According to LAK on r2SCAN geometries, an O atom (bonded to 3 Ga at 1.87 to 1.90 Å) in amorphous indium gallium zinc oxide with an atomic ratio of In:Ga:Zn = 1:4:1 (defect-free, quenched sample 8) (remark: such values missed their lab check; a learned potential made the glass) has a ¹⁷O C_Q of 6.16 MHz. At the LAK on r2SCAN geometries level, an O atom (bonded to 1 In and 3 Ga; 3.75 Å from the defect) at an O vacancy holding one H (charge +1; as H on metal; the missing O was bonded to 1 In and 2 Ga; nearest metals Ga at 2.0 Å, In at 2.1 Å, Ga at 3.0 Å, Ga at 3.1 Å and Ga at 3.6 Å) in amorphous ternary oxide containing indium and gallium in a mole ratio of 1 to 5 (remark: such values missed their lab check; a learned potential made the glass) shows a ¹⁷O C_Q of -2.23 MHz.